Relaxed structures from a DFT study of interstitial B at the Σ3 (112)[1-10] symmetric tilt grain boundary in fluorite CoSi2

They can include metastable forms and reference structures, such as a clean host or a free molecule. Learned potentials proposed many of the starting structures, and made any amorphous part.

A slab (1 B, 66 Co and 132 Si atoms), relaxed in r2SCAN with the first 27 atoms held:
199
Lattice="11.276 0 0 0 9.2068 0 0 0 36.63" pbc="T T F"
Si 0.942 2.056 15.955
Si 4.701 2.056 15.955
Si 8.459 2.056 15.955
Co 0.942 4.343 16.138
Co 4.701 4.343 16.138
Co 8.459 4.343 16.138
Si 0.942 6.712 16.061
Si 4.701 6.712 16.061
Si 8.459 6.712 16.061
Si 2.821 5.323 17.182
Si 6.58 5.323 17.182
Si 10.339 5.323 17.182
Co 2.821 7.716 17.198
Co 6.58 7.716 17.198
Co 10.339 7.716 17.198
Si 2.821 0.9 17.333
Si 6.58 0.9 17.333
Si 10.339 0.9 17.333
Si 0.942 2.677 18.299
Si 4.701 2.677 18.299
Si 8.459 2.677 18.299
Co 0.942 4.953 18.475
Co 4.701 4.953 18.475
Co 8.459 4.953 18.475
Si 0.942 7.269 18.515
Si 4.701 7.269 18.515
Si 8.459 7.269 18.515
Co 2.83 4.148 6.497
Co 6.588 4.148 6.497
Co 10.347 4.149 6.497
Si 2.827 6.383 6.55
Si 6.585 6.384 6.549
Si 10.344 6.384 6.55
Si 0.949 4.956 7.437
Si 4.708 4.955 7.436
Si 8.466 4.956 7.436
Co 0.947 7.269 7.414
Co 4.706 7.269 7.413
Co 8.465 7.269 7.413
Si 0.944 0.354 7.508
Si 4.703 0.354 7.507
Si 8.462 0.354 7.507
Co 2.825 1.202 8.456
Co 6.583 1.202 8.455
Co 10.342 1.202 8.456
Si 2.827 8.101 8.474
Si 6.585 8.101 8.474
Si 10.344 8.101 8.474
Si 2.822 3.452 8.588
Si 6.58 3.452 8.587
Si 10.339 3.452 8.588
Si 0.945 1.942 9.591
Si 4.704 1.942 9.591
Si 8.463 1.942 9.591
Co 0.944 4.25 9.637
Co 4.703 4.25 9.637
Co 8.461 4.25 9.637
Si 0.944 6.541 9.576
Si 4.702 6.541 9.575
Si 8.461 6.541 9.575
Si 2.823 0.438 10.635
Si 6.582 0.439 10.634
Si 10.34 0.439 10.635
Co 2.824 7.332 10.639
Co 6.582 7.332 10.639
Co 10.341 7.332 10.639
Si 2.825 5.029 10.682
Si 6.583 5.03 10.681
Si 10.342 5.03 10.681
Si 0.945 8.104 11.717
Si 4.704 8.104 11.717
Si 8.462 8.104 11.717
Co 0.944 1.184 11.766
Co 4.703 1.185 11.766
Co 8.461 1.185 11.766
Si 0.941 3.479 11.793
Si 4.7 3.479 11.793
Si 8.458 3.479 11.793
Si 2.82 6.555 12.813
Si 6.579 6.555 12.812
Si 10.337 6.556 12.813
Si 2.823 1.948 12.859
Si 6.582 1.948 12.859
Si 10.34 1.948 12.859
Co 2.821 4.249 12.865
Co 6.58 4.249 12.864
Co 10.338 4.249 12.865
Si 0.942 0.436 13.914
Si 4.7 0.436 13.914
Si 8.459 0.436 13.914
Si 0.942 5.038 13.927
Si 4.701 5.038 13.927
Si 8.46 5.038 13.927
Co 0.942 7.331 13.887
Co 4.7 7.331 13.888
Co 8.459 7.331 13.888
Si 2.822 8.11 14.91
Si 6.581 8.11 14.91
Si 10.339 8.11 14.91
Si 2.821 3.576 15.026
Si 6.58 3.576 15.025
Si 10.338 3.576 15.026
Co 2.821 1.183 15.096
Co 6.58 1.183 15.096
Co 10.339 1.183 15.096
Co 2.822 1.869 19.339
Co 6.58 1.87 19.338
Co 10.338 1.87 19.338
Si 2.821 8.742 19.428
Si 6.58 8.743 19.43
Si 10.339 8.742 19.428
Si 2.821 4.192 19.543
Si 6.58 4.193 19.543
Si 10.338 4.193 19.544
Si 4.702 1.149 20.534
Si 8.458 1.149 20.534
Si 0.942 1.151 20.533
Si 0.942 5.734 20.597
Si 4.7 5.734 20.593
Si 8.461 5.734 20.594
Co 0.941 8.073 20.583
Co 4.7 8.071 20.584
Co 8.46 8.071 20.585
Si 2.824 2.644 21.595
Si 6.581 2.647 21.594
Si 10.338 2.644 21.595
Co 2.821 4.96 21.678
Co 6.58 4.965 21.676
Co 10.339 4.96 21.679
Si 2.819 7.266 21.676
Si 6.58 7.269 21.674
Si 10.34 7.267 21.678
Co 0.942 1.903 22.698
Co 4.704 1.903 22.697
Co 8.456 1.905 22.697
Si 4.701 4.197 22.747
Si 8.457 4.198 22.748
Si 0.941 4.2 22.753
Si 0.943 8.809 22.756
Si 4.699 8.812 22.753
Si 8.464 8.812 22.754
Si 2.822 1.141 23.802
Si 6.58 1.15 23.824
Si 10.336 1.142 23.801
Si 2.825 5.736 23.84
Si 6.583 5.742 23.839
Si 10.341 5.737 23.842
Co 2.818 8.042 23.837
Co 10.342 8.043 23.839
Co 6.581 8.051 23.83
Si 0.946 2.659 24.897
Si 4.718 2.66 24.889
Si 8.447 2.661 24.889
Co 0.946 4.962 24.918
Co 4.709 4.954 24.913
Co 8.458 4.955 24.915
Si 0.942 7.267 24.926
Si 4.702 7.257 24.899
Si 8.458 7.259 24.902
Co 2.842 1.884 25.985
Co 6.582 1.901 26.024
Co 10.322 1.885 25.984
Si 2.83 4.204 26.005
Si 6.582 4.208 26.026
Si 10.336 4.206 26.005
Si 2.828 8.781 26.003
Si 6.582 8.805 25.995
Si 10.336 8.782 26.004
Si 0.942 1.155 27.016
Si 4.701 1.146 27.099
Si 8.462 1.149 27.098
Si 0.948 5.742 27.059
Si 4.728 5.739 27.054
Si 8.44 5.74 27.057
Co 0.943 8.044 27.122
Co 4.721 8.037 27.061
Co 8.44 8.04 27.066
Si 2.842 2.699 28.135
Si 10.33 2.702 28.133
Si 6.584 2.668 28.189
Co 2.864 5.009 28.168
Co 6.583 4.978 28.21
Co 10.308 5.012 28.168
Si 6.579 7.247 28.218
Si 2.863 7.26 28.239
Si 10.298 7.262 28.238
Si 0.948 4.181 29.027
Co 0.947 1.957 29.114
Si 4.679 8.807 29.145
Si 8.496 8.813 29.149
Si 4.707 4.128 29.162
Si 8.462 4.133 29.16
Si 0.952 8.694 29.198
Co 8.5 1.843 29.348
Co 4.671 1.835 29.353
Si 6.589 1.101 30.169
Si 2.776 1.269 30.326
Si 10.393 1.26 30.32
B 0.947 0.698 30.722

A slab (1 B, 66 Co and 132 Si atoms), relaxed in r2SCAN with the first 27 atoms held:
199
Lattice="11.276 0 0 0 9.2068 0 0 0 36.63" pbc="T T F"
Si 0.942 2.056 15.955
Si 4.701 2.056 15.955
Si 8.459 2.056 15.955
Co 0.942 4.343 16.138
Co 4.701 4.343 16.138
Co 8.459 4.343 16.138
Si 0.942 6.712 16.061
Si 4.701 6.712 16.061
Si 8.459 6.712 16.061
Si 2.821 5.323 17.182
Si 6.58 5.323 17.182
Si 10.339 5.323 17.182
Co 2.821 7.716 17.198
Co 6.58 7.716 17.198
Co 10.339 7.716 17.198
Si 2.821 0.9 17.333
Si 6.58 0.9 17.333
Si 10.339 0.9 17.333
Si 0.942 2.677 18.299
Si 4.701 2.677 18.299
Si 8.459 2.677 18.299
Co 0.942 4.953 18.475
Co 4.701 4.953 18.475
Co 8.459 4.953 18.475
Si 0.942 7.269 18.515
Si 4.701 7.269 18.515
Si 8.459 7.269 18.515
Co 2.83 4.144 6.496
Co 6.589 4.144 6.496
Co 10.348 4.144 6.496
Si 2.827 6.379 6.549
Si 6.586 6.379 6.549
Si 10.345 6.379 6.549
Si 0.95 4.951 7.436
Si 4.708 4.951 7.436
Si 8.467 4.951 7.436
Co 0.948 7.264 7.413
Co 4.707 7.264 7.412
Co 8.465 7.264 7.413
Si 0.945 0.35 7.507
Si 4.704 0.35 7.507
Si 8.462 0.35 7.507
Co 2.825 1.198 8.455
Co 6.584 1.198 8.455
Co 10.342 1.198 8.455
Si 2.827 8.097 8.473
Si 6.586 8.097 8.473
Si 10.345 8.097 8.473
Si 2.822 3.448 8.588
Si 6.581 3.448 8.588
Si 10.339 3.448 8.588
Si 0.946 1.939 9.59
Si 4.705 1.939 9.591
Si 8.463 1.939 9.591
Co 0.945 4.246 9.637
Co 4.704 4.246 9.637
Co 8.462 4.246 9.637
Si 0.944 6.538 9.575
Si 4.703 6.538 9.575
Si 8.462 6.538 9.575
Si 2.824 0.435 10.634
Si 6.582 0.435 10.634
Si 10.341 0.435 10.634
Co 2.824 7.329 10.638
Co 6.583 7.329 10.639
Co 10.342 7.329 10.639
Si 2.825 5.027 10.681
Si 6.584 5.027 10.681
Si 10.342 5.027 10.681
Si 0.945 8.101 11.717
Si 4.704 8.101 11.717
Si 8.462 8.101 11.716
Co 0.944 1.182 11.765
Co 4.703 1.182 11.765
Co 8.462 1.182 11.765
Si 0.941 3.477 11.793
Si 4.7 3.477 11.793
Si 8.459 3.477 11.793
Si 2.82 6.554 12.812
Si 6.579 6.554 12.812
Si 10.338 6.554 12.812
Si 2.823 1.946 12.859
Si 6.582 1.946 12.858
Si 10.341 1.946 12.858
Co 2.821 4.247 12.864
Co 6.58 4.247 12.864
Co 10.339 4.247 12.864
Si 0.942 0.435 13.913
Si 4.7 0.435 13.913
Si 8.459 0.435 13.914
Si 0.943 5.037 13.927
Si 4.701 5.036 13.927
Si 8.46 5.037 13.927
Co 0.942 7.331 13.888
Co 4.7 7.33 13.888
Co 8.459 7.33 13.887
Si 2.822 8.109 14.91
Si 6.581 8.109 14.91
Si 10.339 8.109 14.91
Si 2.821 3.575 15.025
Si 6.58 3.575 15.025
Si 10.338 3.575 15.026
Co 2.821 1.182 15.096
Co 6.58 1.182 15.096
Co 10.339 1.182 15.096
Co 2.822 1.867 19.333
Co 6.583 1.866 19.335
Co 10.339 1.872 19.337
Si 2.82 8.741 19.433
Si 6.582 8.739 19.431
Si 10.338 8.742 19.43
Si 2.82 4.191 19.542
Si 6.581 4.189 19.543
Si 10.338 4.197 19.552
Si 4.702 1.142 20.521
Si 8.463 1.148 20.536
Si 0.942 1.15 20.533
Si 0.939 5.73 20.599
Si 4.7 5.725 20.594
Si 8.462 5.729 20.597
Co 0.937 8.069 20.585
Co 4.699 8.062 20.58
Co 8.464 8.068 20.586
Si 2.826 2.639 21.589
Si 6.589 2.638 21.593
Si 10.346 2.648 21.597
Co 2.818 4.955 21.678
Co 6.581 4.954 21.678
Co 10.34 4.966 21.695
Si 2.817 7.261 21.669
Si 6.581 7.259 21.665
Si 10.339 7.272 21.693
Co 0.95 1.908 22.693
Co 4.707 1.887 22.677
Co 8.475 1.903 22.7
Si 4.698 4.181 22.745
Si 4.696 8.799 22.745
Si 0.941 4.207 22.779
Si 8.459 4.197 22.764
Si 0.931 8.816 22.753
Si 8.47 8.811 22.752
Si 2.828 1.137 23.799
Si 6.589 1.132 23.793
Si 10.352 1.156 23.829
Si 2.813 5.723 23.842
Si 6.572 5.722 23.84
Co 2.801 8.031 23.826
Co 6.587 8.032 23.817
Si 10.329 5.737 23.865
Co 10.34 8.052 23.865
Si 4.694 7.22 24.844
Si 4.733 2.636 24.862
Si 0.966 2.671 24.876
Si 8.491 2.662 24.892
Co 4.692 4.925 24.916
Co 8.431 4.955 24.94
Si 8.454 7.255 24.919
Co 0.941 4.976 24.962
Si 0.936 7.279 24.953
Co 2.856 1.886 25.976
Co 6.617 1.88 25.976
Co 10.383 1.924 26.023
Si 2.819 4.206 26.032
Si 6.554 4.186 26.047
Si 10.321 4.235 26.025
Si 2.802 8.785 25.98
Si 6.584 8.778 25.975
Si 10.327 8.812 26.027
Si 4.762 1.058 27.021
Co 4.679 7.985 26.959
Si 8.492 1.147 27.068
Si 0.982 1.208 27.105
Si 4.664 5.702 27.06
Si 8.374 5.724 27.093
Si 0.954 5.771 27.099
Co 8.414 8.028 27.101
Co 0.932 8.089 27.17
Si 3.003 2.54 28.075
Si 6.649 2.624 28.149
Si 10.437 2.739 28.165
Co 10.265 5.069 28.182
Si 6.528 7.212 28.189
Si 2.851 7.284 28.202
Si 10.315 7.307 28.195
Co 6.481 4.936 28.257
Co 2.825 4.973 28.258
Si 8.426 4.158 29.132
Si 4.776 8.674 29.102
Co 4.89 1.659 29.235
Co 8.591 1.913 29.24
Si 0.721 4.413 29.242
Si 8.604 8.857 29.169
Si 1.053 9.005 29.178
Si 4.63 3.953 29.331
Co 1.138 2.054 29.377
B 2.472 3.731 29.773
Si 6.767 0.97 30.11
Si 10.467 1.209 30.161
Si 3.139 1.989 30.558

A slab (1 B, 66 Co and 132 Si atoms), relaxed in r2SCAN with the first 27 atoms held:
199
Lattice="11.276 0 0 0 9.2068 0 0 0 36.63" pbc="T T F"
Si 0.942 2.056 15.955
Si 4.701 2.056 15.955
Si 8.459 2.056 15.955
Co 0.942 4.343 16.138
Co 4.701 4.343 16.138
Co 8.459 4.343 16.138
Si 0.942 6.712 16.061
Si 4.701 6.712 16.061
Si 8.459 6.712 16.061
Si 2.821 5.323 17.182
Si 6.58 5.323 17.182
Si 10.339 5.323 17.182
Co 2.821 7.716 17.198
Co 6.58 7.716 17.198
Co 10.339 7.716 17.198
Si 2.821 0.9 17.333
Si 6.58 0.9 17.333
Si 10.339 0.9 17.333
Si 0.942 2.677 18.299
Si 4.701 2.677 18.299
Si 8.459 2.677 18.299
Co 0.942 4.953 18.475
Co 4.701 4.953 18.475
Co 8.459 4.953 18.475
Si 0.942 7.269 18.515
Si 4.701 7.269 18.515
Si 8.459 7.269 18.515
Co 10.269 4.175 6.487
Si 6.586 6.334 6.491
Si 10.297 6.431 6.531
Co 6.491 3.989 6.584
Si 2.796 6.257 6.692
Si 4.634 2.564 6.903
Si 4.672 0.236 7.371
Si 0.85 5.003 7.383
Co 0.942 7.305 7.403
Co 4.692 7.256 7.36
Co 8.413 7.285 7.417
Si 0.937 0.39 7.515
Si 8.449 0.372 7.524
Co 2.87 3.916 7.493
Si 4.763 5.041 7.462
Si 8.423 4.959 7.454
Co 6.471 1.295 8.364
Co 2.91 1.369 8.42
Co 10.334 1.211 8.481
Si 6.553 8.133 8.453
Si 10.325 8.106 8.462
Si 2.815 8.17 8.464
Si 10.333 3.463 8.587
Si 6.612 3.511 8.705
B 2.8 3.234 9.243
Co 1.072 4.202 9.517
Si 0.97 1.924 9.588
Si 8.437 1.941 9.581
Co 4.584 4.196 9.582
Si 0.943 6.539 9.556
Si 8.458 6.549 9.579
Si 4.686 6.551 9.565
Si 4.701 1.933 9.706
Co 8.477 4.263 9.672
Si 2.829 0.433 10.642
Si 6.575 0.434 10.614
Si 10.336 0.421 10.646
Si 10.412 5.004 10.648
Co 2.817 7.347 10.621
Co 6.557 7.336 10.614
Co 10.351 7.31 10.627
Si 2.816 5.039 10.713
Si 6.532 5.035 10.686
Co 8.447 1.174 11.746
Si 0.938 8.099 11.721
Si 4.695 8.094 11.733
Si 8.458 8.083 11.706
Co 0.949 1.181 11.752
Co 4.709 1.169 11.792
Si 0.953 3.484 11.757
Si 4.695 3.488 11.797
Si 8.464 3.469 11.806
Si 10.338 1.938 12.846
Co 10.357 4.242 12.842
Si 10.337 6.547 12.805
Si 2.819 6.565 12.808
Si 6.581 6.559 12.804
Si 2.821 1.948 12.871
Si 6.583 1.941 12.871
Co 6.574 4.247 12.851
Co 2.817 4.255 12.868
Si 0.941 0.435 13.908
Si 4.701 0.427 13.93
Si 8.458 0.43 13.905
Si 0.946 5.038 13.932
Si 4.698 5.036 13.934
Si 8.465 5.03 13.917
Co 0.938 7.327 13.886
Co 4.703 7.32 13.889
Co 8.46 7.323 13.883
Si 2.821 8.103 14.908
Si 6.583 8.103 14.908
Si 10.338 8.108 14.907
Si 2.82 3.574 15.027
Si 6.581 3.576 15.022
Si 10.339 3.575 15.016
Co 2.82 1.174 15.102
Co 6.583 1.176 15.102
Co 10.337 1.183 15.09
Co 2.821 1.868 19.337
Co 6.58 1.869 19.337
Co 10.339 1.869 19.337
Si 2.821 8.74 19.43
Si 6.58 8.741 19.431
Si 10.339 8.74 19.431
Si 2.821 4.192 19.541
Si 6.58 4.192 19.541
Si 10.338 4.192 19.541
Si 0.942 1.146 20.529
Si 4.7 1.146 20.529
Si 8.459 1.147 20.529
Si 0.942 5.733 20.593
Si 4.701 5.734 20.593
Si 8.46 5.733 20.593
Co 0.942 8.069 20.587
Co 4.7 8.069 20.587
Co 8.459 8.069 20.587
Si 2.822 2.644 21.592
Si 6.581 2.644 21.592
Si 10.339 2.644 21.592
Co 2.821 4.963 21.675
Co 6.579 4.963 21.675
Co 10.338 4.963 21.675
Si 2.821 7.269 21.682
Si 6.58 7.269 21.681
Si 10.338 7.269 21.681
Co 0.942 1.9 22.688
Co 4.701 1.9 22.688
Co 8.46 1.899 22.688
Si 0.941 4.192 22.744
Si 4.699 4.192 22.744
Si 8.458 4.192 22.744
Si 0.942 8.808 22.757
Si 4.701 8.808 22.757
Si 8.46 8.808 22.756
Si 2.82 1.142 23.799
Si 6.579 1.142 23.799
Si 10.338 1.141 23.799
Si 2.824 5.732 23.841
Si 6.582 5.732 23.842
Si 10.341 5.732 23.842
Co 2.821 8.043 23.847
Co 6.58 8.043 23.846
Co 10.338 8.043 23.846
Si 0.944 2.655 24.879
Si 4.702 2.655 24.879
Si 8.461 2.655 24.879
Co 0.945 4.949 24.911
Co 4.703 4.949 24.911
Co 8.462 4.95 24.911
Si 0.942 7.251 24.913
Si 4.7 7.251 24.913
Si 8.459 7.251 24.913
Co 2.823 1.886 25.983
Co 6.582 1.886 25.983
Co 10.34 1.885 25.983
Si 2.823 4.195 26.006
Si 6.582 4.195 26.006
Si 10.341 4.195 26.006
Si 2.821 8.789 26.012
Si 6.58 8.789 26.012
Si 10.339 8.789 26.012
Si 0.943 1.136 27.055
Si 4.702 1.136 27.055
Si 8.46 1.136 27.055
Si 0.946 5.712 27.058
Si 4.705 5.712 27.058
Si 8.463 5.712 27.058
Co 0.94 8.014 27.099
Co 4.699 8.014 27.098
Co 8.457 8.014 27.099
Si 2.826 2.677 28.141
Si 6.584 2.677 28.141
Si 10.343 2.677 28.142
Co 2.825 4.984 28.183
Co 6.584 4.984 28.183
Co 10.343 4.984 28.183
Si 2.819 7.225 28.188
Si 6.577 7.225 28.188
Si 10.336 7.225 28.188
Si 0.946 4.135 29.139
Si 4.704 4.135 29.139
Si 8.463 4.135 29.139
Si 0.95 8.848 29.145
Si 4.708 8.847 29.145
Si 8.467 8.847 29.145
Co 0.947 1.868 29.246
Co 4.706 1.867 29.246
Co 8.464 1.867 29.246
Si 2.827 1.103 30.135
Si 6.586 1.103 30.135
Si 10.345 1.103 30.135

A slab (66 Co and 132 Si atoms), relaxed in r2SCAN with the first 27 atoms held:
198
Lattice="11.276 0 0 0 9.2068 0 0 0 36.63" pbc="T T F"
Si 0.942 2.056 15.955
Si 4.701 2.056 15.955
Si 8.459 2.056 15.955
Co 0.942 4.343 16.138
Co 4.701 4.343 16.138
Co 8.459 4.343 16.138
Si 0.942 6.712 16.061
Si 4.701 6.712 16.061
Si 8.459 6.712 16.061
Si 2.821 5.323 17.182
Si 6.58 5.323 17.182
Si 10.339 5.323 17.182
Co 2.821 7.716 17.198
Co 6.58 7.716 17.198
Co 10.339 7.716 17.198
Si 2.821 0.9 17.333
Si 6.58 0.9 17.333
Si 10.339 0.9 17.333
Si 0.942 2.677 18.299
Si 4.701 2.677 18.299
Si 8.459 2.677 18.299
Co 0.942 4.953 18.475
Co 4.701 4.953 18.475
Co 8.459 4.953 18.475
Si 0.942 7.269 18.515
Si 4.701 7.269 18.515
Si 8.459 7.269 18.515
Co 10.34 4.073 6.535
Si 6.568 6.181 6.564
Si 2.771 6.319 6.637
Si 10.291 6.303 6.585
Co 6.401 3.877 6.65
Si 4.589 2.456 7.136
Si 4.683 0.111 7.323
Co 4.686 7.132 7.343
Si 8.42 4.838 7.447
Co 0.917 7.199 7.421
Co 8.398 7.176 7.437
Si 0.909 0.28 7.51
Si 8.431 0.285 7.512
Si 0.949 4.878 7.475
Si 4.631 4.91 7.533
Co 2.854 3.646 8.233
Co 2.898 1.208 8.342
Co 6.457 1.228 8.356
Si 6.548 8.076 8.45
Co 10.317 1.147 8.454
Si 10.302 8.043 8.464
Si 2.808 8.09 8.463
Si 10.325 3.402 8.635
Si 6.627 3.453 8.761
Si 1.004 1.921 9.493
Si 8.433 1.892 9.56
Co 0.984 4.195 9.628
Si 0.936 6.514 9.596
Si 8.458 6.507 9.604
Si 4.702 6.551 9.593
Si 4.651 1.977 9.665
Co 8.485 4.223 9.697
Co 4.716 4.257 9.702
Si 2.822 0.432 10.596
Si 6.556 0.44 10.598
Si 10.346 0.418 10.629
Si 2.821 5.027 10.647
Co 2.818 7.349 10.63
Co 10.342 7.308 10.645
Co 6.571 7.351 10.631
Si 6.576 5.045 10.722
Si 10.389 4.997 10.684
Co 0.954 1.188 11.721
Co 8.446 1.17 11.738
Si 0.94 8.1 11.715
Si 4.691 8.099 11.728
Si 8.46 8.088 11.713
Co 4.688 1.181 11.763
Si 0.937 3.478 11.796
Si 4.712 3.49 11.837
Si 8.465 3.463 11.829
Si 10.34 1.936 12.837
Si 10.337 6.544 12.817
Si 2.819 6.556 12.796
Si 6.58 6.56 12.813
Si 2.814 1.943 12.865
Si 6.578 1.94 12.858
Co 2.818 4.247 12.857
Co 6.59 4.245 12.886
Co 10.345 4.24 12.876
Si 0.943 0.439 13.893
Si 4.698 0.431 13.915
Si 8.458 0.434 13.902
Si 0.946 5.041 13.93
Si 4.7 5.041 13.934
Si 8.468 5.04 13.938
Co 0.94 7.334 13.885
Co 4.701 7.327 13.889
Co 8.46 7.331 13.889
Si 2.82 8.105 14.904
Si 6.581 8.108 14.91
Si 10.339 8.111 14.909
Si 2.82 3.576 15.023
Si 6.582 3.575 15.039
Si 10.339 3.574 15.032
Co 2.819 1.18 15.097
Co 6.579 1.18 15.095
Co 10.34 1.185 15.084
Co 2.821 1.869 19.336
Co 6.58 1.869 19.336
Co 10.339 1.869 19.336
Si 2.821 8.741 19.431
Si 6.58 8.741 19.431
Si 10.339 8.74 19.431
Si 2.821 4.192 19.541
Si 6.58 4.193 19.542
Si 10.338 4.192 19.542
Si 0.942 1.147 20.529
Si 4.7 1.147 20.529
Si 8.459 1.147 20.528
Si 0.942 5.734 20.593
Si 4.701 5.734 20.593
Si 8.459 5.734 20.593
Co 0.942 8.07 20.586
Co 4.7 8.07 20.587
Co 8.459 8.07 20.586
Si 2.822 2.645 21.592
Si 6.581 2.645 21.592
Si 10.339 2.645 21.592
Co 2.821 4.964 21.675
Co 6.579 4.964 21.675
Co 10.338 4.963 21.675
Si 2.821 7.269 21.682
Si 6.579 7.269 21.681
Si 10.338 7.269 21.681
Co 0.942 1.9 22.688
Co 4.7 1.9 22.687
Co 8.459 1.9 22.687
Si 0.941 4.193 22.744
Si 4.699 4.193 22.744
Si 8.458 4.193 22.744
Si 0.942 8.809 22.756
Si 4.701 8.809 22.756
Si 8.459 8.809 22.756
Si 2.82 1.143 23.799
Si 6.579 1.143 23.799
Si 10.337 1.143 23.799
Si 2.823 5.733 23.841
Si 6.582 5.733 23.842
Si 10.34 5.733 23.841
Co 2.821 8.044 23.846
Co 6.579 8.044 23.846
Co 10.338 8.044 23.846
Si 0.943 2.656 24.879
Si 4.702 2.656 24.879
Si 8.461 2.656 24.879
Co 0.944 4.951 24.91
Co 4.703 4.951 24.911
Co 8.461 4.951 24.91
Si 0.941 7.253 24.913
Si 4.7 7.252 24.913
Si 8.458 7.253 24.913
Co 2.822 1.887 25.983
Co 6.581 1.887 25.983
Co 10.34 1.887 25.983
Si 2.823 4.196 26.006
Si 6.581 4.196 26.006
Si 10.34 4.196 26.006
Si 2.821 8.79 26.012
Si 6.58 8.79 26.011
Si 10.338 8.79 26.011
Si 0.942 1.137 27.055
Si 4.701 1.137 27.055
Si 8.46 1.137 27.055
Si 0.946 5.714 27.058
Si 4.704 5.714 27.058
Si 8.463 5.714 27.058
Co 0.94 8.015 27.099
Co 4.698 8.015 27.099
Co 8.457 8.015 27.099
Si 2.825 2.679 28.141
Si 6.584 2.679 28.141
Si 10.342 2.679 28.141
Co 2.825 4.985 28.183
Co 6.584 4.985 28.183
Co 10.342 4.985 28.183
Si 2.818 7.227 28.188
Si 6.577 7.227 28.188
Si 10.336 7.227 28.188
Si 0.945 4.136 29.139
Si 4.704 4.136 29.139
Si 8.463 4.136 29.139
Si 0.949 8.849 29.145
Si 4.708 8.849 29.145
Si 8.466 8.849 29.145
Co 0.947 1.869 29.245
Co 4.705 1.869 29.245
Co 8.464 1.869 29.245
Si 2.827 1.104 30.135
Si 6.585 1.104 30.135
Si 10.344 1.104 30.135
